Q: What does hybrid DFT (HSE06) give for YZn<sub>3</sub>InO<sub>6</sub> [R3m]?
A: The calculated energy band gap is 2.44 eV.

Task: estimate the DFT (PBEsol) result for Zr2TaSn [Cmcm].
Answer: calculated energy band gap 0.00 eV

Q: What does HSE06+D3(BJ) give for TiVTaS<sub>6</sub> [P3m1] (using the TiSnTaS<sub>6</sub> cell parameters)?
A: The calculated energy band gap is 0.00 eV.

Task: estimate the hybrid DFT (HSE06) result for ScPdSn [P6<sub>3</sub>mc].
Answer: calculated energy band gap 0.00 eV

Task: estimate the SCAN result for Li<sub>2</sub>TeBr<sub>6</sub> [P-31m].
Answer: calculated energy band gap 2.60 eV

Q: What does DFT (r2SCAN) give for KB<sub>3</sub>S<sub>5</sub> [P1] (+2.4% strain along [010], no Poisson relaxation)?
A: The calculated energy band gap is 2.93 eV.

Q: What does hybrid DFT (HSE06) give for Sc<sub>3</sub>CuGa<sub>5</sub> [P-62m]?
A: The calculated energy band gap is 0.00 eV.

Q: What does HISS give for PbCdS<sub>2</sub> [P3m1]?
A: The calculated energy band gap is 1.80 eV.